Computed values

formula & symmetry & system & method & remark & result \\
\hline
MnNbO4 & I-4m2 & (100) surface, 7.8 Å film & PBEsol & - & WF 5.4 eV \\
Ba$_2$CdO$_6$Po & Fm-3m & N replacing O, substitution level 1/24 & HLE17 & doubtful: the moment doesn't fit the electron count, so bands are partly filled on this k-mesh & total spin magnetic moment of the cell 1.518 Bohr magnetons; maximum atom-resolved spin moment 0.944 Bohr magnetons \\
Zr2NbSi2 & P4/mbm & - & HSE06 & doubtful: it includes the strain energy of another functional's geometry & enthalpy of formation -1.0 eV/atom \\
Y4AsSe3 & Pm-3m & Te substituting for Se, 1 in 12 & r2SCAN+SOC & - & DOS within ~0.4 eV of E$_F$ 0.434 states/eV per atom \\
Ba$_3$CaO$_9$Ru$_2$ & P-3m1 & Hf replacing Ba (site 1 of 2), substitution level 1/6 & PBEsol & doubtful: the average over energy may be far from the value at the Fermi level itself, and can even change the other way & DOS within ~0.4 eV of E$_F$ 0.636 states/eV per atom \\
BaZn & P63/mmc & - & HSE06 & - & DOS within ~0.2 eV of E$_F$ 0.646 states/eV per atom \\
Pd$_2$Sc$_2$Sn & P4/mbm & - & PBEsol & - & enthalpy of formation -0.9 eV/atom \\
Ga$_3$Mg$_2$Pd & P6$_3$/mmc & (10-10) slab, 4.5 Å thick & PBEsol & - & computed electronic band gap 0.0 eV \\
Ru$_2$Si$_2$U & I4/mmm & (100) slab, 8.2 Å thick & r2SCAN & not the ground state; doubtful & E$_{surf}$ 2.4 J/m2 \\
ordered Hg$_{0.6}$Zn$_{0.4}$Se$_{0.4}$Te$_{0.6}$ & Cm & neutral missing Zn atom (next to 2 Se and 2 Te), 30-atom supercell & r2SCAN & - & mean radial shift ⟨Δr⟩ of the defect's first neighbours (negative if inward) -0.092 Å; largest displacement magnitude among host-lattice atoms 0.306 Å \\
Ni2CuTe6 & C2/m & - & HISS+SOC & - & DOS within ~0.4 eV of E$_F$ 0.429 states/eV per atom \\
AlS$_2$Sn & R-3m & neutral missing S atom, supercell size: 28 atoms, reference: pure elements & HSE06 & doubtful: it includes the strain energy of another functional's geometry & energy of formation 1.0 eV \\
STi & P-6m2 & Au replacing Ti, substitution level 1/18 & HSE06 & - & DOS within ~0.4 eV of E$_F$ 0.222 states/eV per atom \\
Ag$_2$Au$_3$In & C2 & - & PBEsol & - & mean atomic volume 17 Å3/atom \\
AuNi$_6$Zn$_5$ & P2/m & neutral antisite Au on the Ni sublattice (next to 2 Au, 4 Ni and 6 Zn), supercell size: 24 atoms, reference: pure elements & LDA & doubtful: it includes the strain energy of another functional's geometry & energy of formation 0.2 eV \\
NbN & P-62m & neutral N interstitial, 36-atom cell, N-rich & PBEsol & - & energy of formation 0.9 eV \\
wolframite-type ScNbO4 & P2/c & Si substituting for O (next to 2 Nb and 1 Sc), 12.5% Si & HSE06 & - & a-axis length 4.747 Å; length of lattice vector b 6.403 Å; c-axis length 5.264 Å; mean dopant-site bond length (CN = 3) 2.396 Å; relative variation of the volume per atom 12.25 % \\
palmierite-type O$_8$Sr$_3$V$_2$ & - & Rh replacing Sr (10-fold site), substitution level 1/6 & BLYP & - & total spin magnetic moment of the cell 3 Bohr magnetons \\
Ag4Cu & - & (001) film, about 11 Å thick ({103} on the underlying tetragonal axes), with Pd for the outermost Ag & HSE06 & - & WF 4.6 eV \\
Co$_8$Fe & I4/mmm & (100) slab, 14.8 Å thick & r2SCAN & - & WF 4.4 eV \\
IrLaZn & P-6m2 & - & PBEsol & - & enthalpy of formation -0.5 eV/atom \\
C$_3$Si$_2$Ta & Cm & - & r2SCAN & - & a-axis length 12.03 Å; length of lattice vector b 3.177 Å; c-axis length 7.664 Å \\
D019 Ni$_3$Sn & - & Zn replacing Sn, substitution level 1/6 & optB88-vdW & doubtful: the average over energy may be far from the value at the Fermi level itself, and can even change the other way & DOS within ~0.4 eV of E$_F$ 0.969 states/eV per atom \\
BGaP$_2$ & P3m1 & neutral missing Ga atom (site 2 of 2), 32-atom supercell & HSE06 & doubtful & total spin magnetic moment of the cell 0.500 Bohr magnetons; maximum atom-resolved spin moment 0.082 Bohr magnetons \\
AsPSr$_2$Zn & P2$_1$/m & (100) slab, 7.0 Å thick & HISS & doubtful: it includes the strain energy of another functional's geometry & E$_{surf}$ 0.4 J/m2 \\
Zr2IrP & P21/m & (010) surface, 3.8 Å film & HSE06 & - & computed electronic band gap 0.0 eV \\
BeMgTe$_3$Zn & P3m1 & (11-20) slab, 8.5 Å thick & r2SCAN+D3(BJ) & - & computed electronic band gap 2.7 eV \\
orthorhombic FeSi$_2$ & - & Ti replacing Fe (site 2 of 2), substitution level 1/8 & r2SCAN & - & a-axis length 10.02 Å; length of lattice vector b 7.748 Å; c-axis length 7.809 Å; mean dopant-site bond length (CN = 8) 2.550 Å; relative variation of the volume per atom 3.297 % \\
ordered Cs$_{0.75}$Rb$_{0.25}$BaAs$_{0.5}$Sb$_{0.5}$ & I4mm & - & HSE06 & - & mean atomic volume 49 Å3/atom \\
Al$_2$Fe$_3$Si$_3$ & P-1 & Sb replacing Al (15-fold site), substitution level 1/8 & AK13 & doubtful & total spin magnetic moment of the cell 1.996 Bohr magnetons; maximum atom-resolved spin moment 0.983 Bohr magnetons \\
Be12Fe & I4/mmm & neutral Fe vacancy, 52-atom cell, Be-rich & MACE-MPA-0 (machine-learned potential) & - & energy of formation 1.9 eV \\
Be3N2 & - & (10-10) film, about 7 Å thick, with Mg for the outermost Be & HSE06 & - & electron affinity χ 1.9 eV \\